1. HfZrO4 (Pc), Sb on Hf's site, polar orthorhombic phase, Hf and Zr in alternate (001) planes, charge 0, spin 1/2, about C1 symmetry, nucleus: O with 2 Zr at 2.11 to 2.23 Å, 1 Hf at 2.19 Å and 1 Sb at 2.33 Å, 2.33 Å from the atom with the most spin: r2SCAN on HSE06 geometries (remark: this charge is never the stable one) CQ(¹⁷O) -2.28 MHz, atomic spin population (Voronoi partitioning) 0.098 electrons
2. wurtzite Al0.67Sc0.33N(0001) capacitor with short-circuited Mo(110) electrodes, 8 cation planes thick, ordered alloy with zigzag chains of the rarer cation, bcc Mo strained to fit the film, single domain, with 1/3 F added for each outermost cation at its top interface: PBEsol with a finer k-mesh on r2SCAN+rVV10 geometries (remark: not checked against measurements; an interface reacted) energy difference between polarization states (up minus down) -0.08 J m-2
3. V_O–NH complex near the o-Hf0.5Zr0.5O2(100)/a-Al2O3 interface, in the amorphous Al2O3, 0.0 Å away from interface 1: HSE06 (remark: one site in one model) total spin magnetic moment (q = 0) 0.00 μ_B
4. VC (Fm-3m): RPBE a-axis length 4.179 Å; vs experiment: a = 4.16 Å
5. amorphous InGaZnO_x (In/Ga/Zn molar ratio 10/1/1), O atom (bonded to 3 Ga and 1 Zn; to 2 Ga and 1 Zn without the defect; 2.70 Å from the defect) at interstitial H (charge -1; as a hydroxyl; nearest metals Zn at 2.5 Å, In at 2.6 Å, In at 2.8 Å, In at 2.9 Å and In at 3.3 Å): HSE06 on r2SCAN geometries (remark: such values missed their lab check; a learned potential made the glass; it may ionize in a larger cell; metals trap two of the electrons, and in HSE06 such forms are almost never as stable as charge +1) C_Q (e²qQ/h) of ¹⁷O -3.85 MHz
6. gaseous FeO(OH), name: hydroxooxoiron: binary-encounter-Bethe (BEB) theory on Hartree-Fock orbitals with an ωB97M-V threshold (remark: not checked against measurements; its ionization threshold is unsure; a ground state's spin is unsure) total electron-impact ionization cross section at 12 eV 0.0711 Å², total electron-impact ionization cross section at 15 eV 0.590 Å²
7. monoclinic HfO2 (P21/c), C on O's site next to Sn on Hf's site, in its lowest form at each charge: r2SCAN (remark: not checked against measurements) ΔV_rel (q = +2, EF = EV) 6.2 Å^3, relaxation volume in charge state +2 with the Fermi level at the conduction band minimum 8.0 Å^3, linear strain dependence of the formation energy under in-plane biaxial tension on (001), defect charge +2, Fermi level pinned at the valence band edge -77 meV/%, strain sensitivity of the charged-state formation energy at the VBM, q = +2, uniaxial tensile stress along [100], signed per unit tensile strain 113 meV/%
8. zinc-blende GaAs, defect pair of the H interstitial and substitutional Cu on the Ga site (H_i–Cu_Ga), charge -1, C3v symmetry, atom: the defect's H, with 1 As and 1 Cu as neighbours: r2SCAN highest local vibrational mode (LVM) frequency with only this atom allowed to move 2000 cm-1, middle principal Einstein frequency of the atom with the rest of the lattice held fixed 387 cm-1, single-atom vibrational frequency in the softest direction with all other atoms frozen 386 cm-1
9. unmodified GaN (10-10) surface, ordered monolayer of the alcohol C10H5F17O (R-OH → RO* + H*, R = 1H,1H,2H,2H-perfluorodecyl, H* on a surface anion), 2.43 molecules per square nanometre, with 2 in the computational cell: optB88-vdW on rev-vdW-DF2 geometries (remark: not checked against measurements) SAM formation energy per molecule vs the unfunctionalized surface and gas-phase precursor (negative if exothermic) -3.61 eV
10. α-quartz SiO2(0001) (9.7 geminal Si–OH per nm²) modified with HF at 1.4 nm⁻², recoil ejection of H2O from the surface, 0 K, 1.44 nm² cell, kick of H2O as one unit along the outward surface normal, not covalently bound, H outermost: r2SCAN mean r(H-O) in the group before the kick 0.96 Å, O-H distance at its nearest contact with the surface (before the kick) 1.73 Å, pre-recoil total Bader charge of the fragment 0.03 e, net atomic charge from Bader analysis of the H atom about to be kicked 0.63 e
11. hexagonal La2O3 (P-3m1), Al on La's site next to interstitial H, charge -1, Cs symmetry, local vibrational mode: the highest of 7: r2SCAN fraction of the mode's kinetic energy localized on the defect's H atom 0.97, tilt of the defect H atom's oscillation direction away from the c-axis 90 deg
12. tetragonal Ru2Al3 (No. 139), substitutional Ni on the Al site (Ni_Al), lowest-energy inequivalent site, rich limits bounded by the elemental phases or spontaneous vacancy formation, competing compounds not considered: RPBE on r2SCAN geometries (remark: not checked against measurements) heat of solution of bulk nickel at the Ru-rich limit 0.41 eV, heat of solution of bulk nickel at the Al-rich limit 1.53 eV
13. surface reaction CH3C(CH2)CH3* → CH3C(CH2)CH2* + H* over θ-CuAl2(101) (Al/Cu termination): harmonic transition-state theory on rev-vdW-DF2 (remark: this method missed its lab check on barriers) log10(kf/s⁻¹) at 200 °C 7.1, log10(kf/s⁻¹) at 300 °C 8.0, log10(kf/s⁻¹) at 400 °C 8.6, log10 of the reaction probability per gas-surface collision at 300 °C -4.0
14. cubic Cu (No. 225), Nb randomly substituted for Cu, c = 5.8/100 per lattice site: PBEsol density 9.21 g/cm3, volume dilatation referred to a perfect lattice of as many sites (uncertain by no less than 0.5 percentage points) 4.4 %
15. Hf0.25Zr0.75O2 with the monoclinic P21/c structure, La acceptors on 6.25% of the cation sublattice, O-site vacancies (1.56%) providing charge compensation, zero pressure, one Zr23Hf7La2O63 SQS: r2SCAN+rVV10 (remark: not checked against measurements) smallest pseudocubic lattice constant 5.137 Å, middle pseudocubic lattice parameter 5.261 Å, longest cell edge in the pseudocubic setting 5.287 Å
16. bare Ru(0001) surface, C atom (bonded to O and 3 C; one of 4 alike) of intact adsorbed Hf(OtBu)4, coverage 0.63 × 10¹⁴ cm⁻²: PBEsol ΔSCF on r2SCAN+rVV10 geometries (remark: its lab check passed, but had no case like this) C 1s core-level binding energy relative to EF (calibrated against one experimental peak) 286.50 eV
17. initially bare rutile SnO2(110), after adsorbing 2.3 HF per nm², reaction HF(g) → HF(surface, split or whole), 1.29 nm² cell: HSE06//r2SCAN+rVV10 (remark: not checked against measurements; sensitive to the slab's thickness) average ΔE of reaction over the coverage range from zero to the present coverage -1.99 eV, mean differential reaction energy over the coverage step from 1.6 per nm² to this coverage -1.90 eV
18. ZnSe (F-43m) with Br on 1.56% of the Se sites (3.4×10²⁰ cm⁻³), periodic array of neutral dopants, at the undoped r2SCAN lattice, no spin-orbit coupling: LAK on r2SCAN geometries (remark: the same calculation in HSE06 missed its lab check) height of the Fermi level above the valence band top 3.095 eV, increase in the optical gap ΔEg,opt 0.847 eV, optical (conductivity) effective mass of electrons 0.316 m0, ħω_p 1.22 eV
19. an O vacancy in amorphous In-W-Zn oxide (In:W:Zn = 3:1:2), Fermi level at the conduction band minimum, against ½O2: HSE06 (remark: a learned potential made the glass; not checked against measurements; single trapped electrons weren't searched, and may be lower in hybrids) std. dev. of formation energy over sites, q = +2 0.50 eV
20. rutile TiO2/HfO2 (101) superlattice, 3 then 1 cation planes per repeat, cell relaxed to zero stress and then held fixed, P21/c symmetry, axes referred to ideal rutile, one domain, 0 K: r2SCAN+rVV10 with PBEsol's Born charges and ε∞ (remark: this method missed its lab check; the rutile cell can't hold a distortion that may lower it; functionals disagree on whether it's polar; undoped rutile TiO2 comes out much too soft) lowest principal static dielectric constant 92.4, intermediate principal static relative permittivity 294, max. principal static k-value 465
21. amorphous In-Ga oxide (In:Ga = 1:2), O atom (bonded to 1 In and 3 Ga; 3.38 Å from the defect) at an O vacancy (charge 0; the missing O was bonded to 3 In and 1 Ga; nearest metals In at 1.7 Å, Ga at 2.1 Å, In at 2.3 Å, In at 2.4 Å and Ga at 3.0 Å): LAK on r2SCAN geometries (remark: such values missed their lab check; a learned potential made the glass) C_Q (e²qQ/h) of ¹⁷O 1.81 MHz
22. β-Si3N4(0001) with 6.0 NH2/nm² and 6.0 NH/nm², band of the rock of NH2 bonded to Si (mixed with the Si-N stretch of NH2 bonded to Si; motion of the slab's own bonds; the lower in wavenumber of 2 such; one mode per cell) at the reacting site after the step N-H* + N-Hf(NH2)3* → (N)2Hf(NH2)2* + NH3 (earlier: HfCl4 binds at N-H and loses Cl as HCl, then NH3 replaces the grafted group's Cl with NH2, releasing HCl (three times)), in-plane cell area of 1.5 nm²: PBEsol (remark: not checked against measurements; the product may have lower forms; less sure, as it couples to atoms that were held; rough, from few k-points) absolute IR intensity A per cell (E ∥ surface, both directions summed) 67 km/mol
23. amorphous Ga2O3, O atom (of a hydroxyl; neighbours Ga at 1.88 Å (which has 4 O), Ga at 1.96 Å (6 O); H at 0.978 Å; 0.98 Å from the defect) at interstitial H (charge +1; as a hydroxyl; nearest metals Ga at 2.4 Å, Ga at 2.5 Å, Ga at 2.5 Å, Ga at 2.6 Å and Ga at 3.0 Å): r2SCAN with half a core hole (remark: such values missed their lab check; a learned potential made the glass) shift in the O K-edge absorption threshold with respect to the same atom without the defect 2.29 eV, O K-edge absorption centroid shift relative to the same atom without the defect 1.32 eV
24. 4H-SiC (P63mc), C on Si's site next to C on Si's site, in its lowest form at each charge: r2SCAN (remark: not checked against measurements) lowest principal elastic dipole moment at charge +1 and EF = Ev (positive sign: defect expands the lattice) -30.0 eV, intermediate principal value of the force dipole tensor (elastic dipole, positive for dilation of the crystal) in the +1 charge state, EF at the valence band top -24.8 eV, largest principal elastic dipole component, q = +1, Fermi level referenced to and set at the VBM (positive sign for lattice dilation) -10.0 eV
25. carbon interstitial (C_i) in the vicinity of the Al2O3–4H-SiC(0001) interface, Al2O3/4H-SiC(000-1) C-face interface 2, 0.6 Å into the amorphous Al2O3, neighbours 1 C, 1 O at q = +2 and 1 Al, 1 C, 1 O at q = -4: r2SCAN (remark: one site in one model; shallow levels aren't counted; includes a wider rearrangement of the stack) stable charge state at the VBM of 4H-SiC 0.00 e, stable charge state for EF at the 4H-SiC conduction band minimum -4 e
26. cluster of 6 Pt atoms on a MoTe2 monolayer, minimum-energy surface-parallel geometry: r2SCAN+rVV10 (remark: the flat form isn't level) shortest Pt-Pt distance in the cluster 2.57 Å, nearest-neighbour distance to surface Te 2.49 Å, overall charge state of the cluster from Bader charge analysis -1.74 e, Σm_Hirshfeld over the cluster atoms (spin only) 0.0 μ_B, E_adh (vs. isolated cluster at its as-adsorbed geometry, positive if bound) 7.33 eV
27. PdSi (Pnma), free-standing 0.73 nm diameter [100] nanowire, 16 atoms per repeat, as Pd8Si8: PBEsol on rescaled r2SCAN geometries (remark: partly reconstructed from the ideal cut) DOS at EF 0.538 states/(eV atom)
28. pristine (001) facet of C54-type TiSi2, C atom (in C6H18HfN3; bonded to 3 H and N; C-N 1.47 Å; one of 5 alike) of reacted HfCp(NMe2)3 (split into C6H18HfN3 (on Si and Ti) and C5H5 (on Ti)), coverage 0.64 × 10¹⁴ cm⁻²: r2SCAN ΔSCF on r2SCAN+rVV10 geometries (remark: not checked against measurements; the thin slab distorts; the surface is metastable, as it has a lower form; other products may be lower) work-function-corrected C 1s BE shift (adsorbate-free surface Φ added) relative to C coordinated to 3 H and one N in tris(dimethylamino)cyclopentadienylhafnium vapor -1.42 eV, initial-state part of the C 1s shift (relative to C bonded to 3 H and N in gaseous HfCp(NMe2)3, after adding the adsorbate-free surface's work function) 0.64 eV, final-state (screening) part of the C 1s shift (relative to C bonded to 3 H and N in gaseous HfCp(NMe2)3, after adding the adsorbate-free surface's work function) -2.06 eV
29. HfSiO4 (I41/amd), Mn on Hf's site, charge -1, spin 2, about C2v symmetry, nucleus: O with 1 Si at 1.61 Å, 1 Hf at 2.07 Å and 1 Mn at 2.22 Å, 2.22 Å from the atom with the most spin, mean of 2 alike: HSE06 isotropic hyperfine parameter a for ¹⁷O -8.60 MHz, anisotropic ¹⁷O hyperfine coupling constant b (A∥ = a + 2b) -1.94 MHz, CQ(¹⁷O) -3.01 MHz, EFG asymmetry parameter η 0.71, atomic spin population (Voronoi partitioning) 0.040 electrons, net s-electron spin within the atom's projector augmented-wave sphere 0.004 electrons
30. reaction Al(iPr-amd)(C2H5)2* → Al(iPr-amd)(C2H5)* + C2H5* on Al-terminated NiAl(100), iPr-amd: N,N'-diisopropylacetamidinate: rev-vdW-DF2 (remark: this method puts whole depositions too far uphill; a bond is so stretched that an adsorbate may be little more than its pieces) reaction energy E_rxn, non-interacting separate adsorbates -0.99 eV
31. Y/W co-substituted Pca2₁ Hf0.5Zr0.5O2 (Y on 12.5% of cation sites, W on 6.25% of cation sites), fully relaxed at zero stress, one Hf13Zr13Y4W2O64 special quasirandom structure, uniform switching path that exchanges the polar and spacer layers: PBEsol (remark: not checked against measurements) transition-state energy for polarization switching, relative to the initial polar state 28.5 meV per formula unit, energy of the polarization-reversed state with respect to the starting state, for a fixed dopant arrangement 4.2 meV per formula unit, ferroelectric polarization Ps along c, half of the total reversal 2P_s 48.2 μC cm⁻²
32. near-interfacial V_O (H added) in HfO2/Si(001), a-HfO2 region, 2.7 Å from interface 1 (top face of Si(001) facing HfO2): r2SCAN (remark: one site in one model; a nearby site is lower; a lower state of another sort isn't counted; a lower structure may be missing; the passivant doesn't stay bonded at the defect; includes a wider rearrangement of the stack; its depth differs with its charge; not checked against measurements) H binding energy with respect to the isolated atom, Fermi energy at the valence-band edge of Si (positive if binding is favourable) 2.61 eV